Simulation summary

We ran HSE on C12H20N2OSi (space group P21) and found that its calculated band-gap energy is 4.68 eV.
When MgAg5Al2 (space group I4/mmm) is calculated with r²SCAN, the calculated band-gap energy is 0.00 eV.
When YSc2Rh3 (space group P4/mmm) is calculated with r²SCAN, the calculated band-gap energy is 0.00 eV.
When Ba4Sb2O (space group P21/m) is calculated with r²SCAN+rVV10, the ratio of bulk to shear moduli (K/G) is 1.62, the longitudinal wave speed cL is 2.93 km/s, the S-wave velocity VS is 1.71 km/s, the vm is 1.89 km/s, the θD is 168 K and the κL,min is 0.31 W/mK.
We ran HSE on BaCuTe2O7 (space group Ama2) and found that its calculated band-gap energy is 3.65 eV.
When AgIn2Te3At (space group Cm) is calculated with r²SCAN+rVV10, the me* along b is 0.15 mₑ, the electron mass 16° off the c-axis is 0.18 mₑ and the effective mass of conduction electrons along a direction inclined 16° to the reciprocal lattice vector a* is 0.24 mₑ.
When K2ZnSnO4 (space group I-4) is calculated with r²SCAN, the ΔE(VB1–VB2) is 0.42 eV.
When ZrZnPN (space group R-3m) is calculated with r²SCAN with spin–orbit coupling, the VB spin splitting is 0.00 meV, the valence-band spin-splitting constant is 0.00 eV Å, the conduction-band spin splitting is 0.00 meV and the CB spin-splitting coefficient α is 0.00 eV Å.
We ran r²SCAN+rVV10 on C10H12ClN3O3S (space group Cc) and found that its me* along b is 6.4 mₑ, its electron effective mass me* at 6° to [10−1] is 9.3 mₑ and its electron effective mass me* at 18° to [101] is 24 mₑ.
We ran r²SCAN on Zn2InVO6 (space group C2/c) and found that its Vzz at the Zn nucleus is -5.40 ×10²¹ V/m², its electric field gradient asymmetry η at the zinc nucleus is 0.95, its Zn quadrupolar coupling magnitude is 15.9 MHz, its highest nuclear quadrupole resonance frequency of zinc is 4.25 MHz, its Vzz at the In nucleus is 26.2 ×10²¹ V/m² and its electric field gradient asymmetry η at the indium nucleus is 0.70.
We ran r²SCAN on RaFe2OS2 (space group Pmmn) and found that its density-of-states mass of conduction electrons is 8.1 mₑ, its conduction band effective density of states Nc at 300 K is 5.8e+20 cm^-3, its E(next same-spin CB) − E(lowest CB) is 0.00 eV, its hole effective mass is 12 mₑ, its effective hole mass for density of states calculations is 15 mₑ and its hole effective density of states (Nv) at 300 K is 1.4e+21 cm^-3.
We ran r²SCAN on Sr2Ag4SnGe3 (space group P-4m2) and found that its interband imaginary permittivity ε″ at 3 eV is 10 and its interband imaginary permittivity ε″ at 5 eV is 5.5.
When LiYbSb (space group Pnma) is calculated with r²SCAN, the interband imaginary permittivity ε″ at 3 eV is 15 and the interband imaginary permittivity ε″ at 5 eV is 8.9.
When Y2CBi (space group R-3m) is calculated with r²SCAN, the Re(ε) at 633 nm is 0.57 and the ε″(633 nm) is 13.
We ran r²SCAN on B4C (space group P1) and found that its mean atomic volume is 7.5 Å³ per atom.
We ran r²SCAN on YAgOS (space group Pcca) and found that its mean atomic volume is 17.4 Å³ per atom.
When BaSrCu4V4O16 (space group I-42d) is calculated with r²SCAN+U, the V–O nearest-neighbor distance is 1.68 Å, the Cu–O nearest-neighbor distance is 1.92 Å, the Sr–O nearest-neighbor distance is 2.62 Å and the Ba–O nearest-neighbor distance is 2.78 Å.
We ran r²SCAN+U+rVV10 on Cs2VI2Cl4 (space group Immm) and found that its Vzz at the Cs nucleus is 3.61 ×10²¹ V/m², its electric field gradient asymmetry η at the cesium nucleus is 0.27, its Cs quadrupolar coupling magnitude is 0.299 MHz, its highest nuclear quadrupole resonance frequency of cesium is 0.064 MHz, its Vzz at the V nucleus is 7.39 ×10²¹ V/m² and its electric field gradient asymmetry η at the vanadium nucleus is 0.48.
When Na2AlF6 (space group P21/c) is calculated with HSE, the magnitude of the largest F magnetic moment within atomic spheres is 0.25 μB.
When ScPt2In7 (space group I4/mmm) is calculated with r²SCAN, the mean Bader basin volume V_Bader of Sc is 13.6 Å³, the mean Bader basin volume V_Bader of Pt is 25.2 Å³ and the mean Bader basin volume V_Bader of In is 22.9 Å³.
When Mn6OF11 (space group Amm2) is calculated with r²SCAN+U, the magnetization M is 0.50 μB/atom.
We ran r²SCAN on TlMgF3 (space group Pm-3m) and found that its ratio of bulk to shear moduli (K/G) is 1.90, its longitudinal wave speed cL is 4.42 km/s, its S-wave velocity VS is 2.46 km/s, its vm is 2.74 km/s, its θD is 342 K and its κL,min is 0.91 W/mK.
When C14H12CdN8S2 (space group C2/c) is calculated with r²SCAN+rVV10, the C–H nearest-neighbor distance is 1.08 Å, the C–N nearest-neighbor distance is 1.17 Å, the nearest-neighbour C–C distance is 1.39 Å, the C–S nearest-neighbor distance is 1.63 Å and the Cd–N nearest-neighbor distance is 2.29 Å.
When Rb2LaScS4 (space group P2/m) is calculated with r²SCAN+rVV10 shifted to the HSE06 gap, the direct optical absorption onset E_onset at 1 μm⁻¹ is 3.28 eV, the calculated energy difference ΔE (absorption onset minus band gap) is 0.31 eV, the direct optical absorption onset E_onset at 10 μm⁻¹ is 3.62 eV, the α at 589 nm (direct transitions only) is 0.00 per μm and the ideal solar conversion efficiency of a 0.5 micron thick PV cell without phonon-assisted absorption is 2.2 %.
When SrAgRhF6 (space group P312) is calculated with r²SCAN, the Vzz at the Rh nucleus is -0.56 ×10²¹ V/m², the electric field gradient asymmetry η at the rhodium nucleus is 0.00, the Vzz at the F nucleus is 13.5 ×10²¹ V/m² and the electric field gradient asymmetry η at the fluorine nucleus is 0.34.
When ZrTiRu (space group Imma) is calculated with r²SCAN, the reflectivity at 450 nm is 57 %, the reflectivity at 550 nm is 57 %, the reflectivity at 633 nm is 58 % and the reflectivity at 650 nm is 58 %.
When Pb2RuF8 (space group C2/m) is calculated with r²SCAN, the maximum spin moment within an atomic sphere is 1.14 μB.
We ran r²SCAN+U on V6(P3O10)(P2O7)2 (space group P21/m) and found that its V 3d projected DOS at the Fermi level (states/eV per V atom) is 1.29, its P 3p projected DOS at the Fermi level (states/eV per P atom) is 0.010 and its O 2p projected DOS at the Fermi level (states/eV per O atom) is 0.044.
When Tm(HCO2)3 (space group R3m) is calculated with r²SCAN, the ΔE(VB1–VB2) is 0.00 eV.
When RbAm(CO3)2 (space group C2/c) is calculated with r²SCAN, the unsigned on-site spin magnetic moment (Am, w/ SOC) is 5.35 μB and the net spin moment with SOC is 5.85 μB per formula unit.
We ran r²SCAN on PtZn4 (space group Im-3m) and found that its Re(ε) at 633 nm is 21 and its ε″(633 nm) is 49.
We ran r²SCAN on InZr4N3 (space group P63/mmc) (remark: metallic, and in good metals electrons carry most of the heat) and found that its ratio of bulk to shear moduli (K/G) is 1.63, its longitudinal wave speed cL is 6.74 km/s, its S-wave velocity VS is 3.92 km/s, its vm is 4.35 km/s, its θD is 528 K and its κL,min is 1.4 W/mK.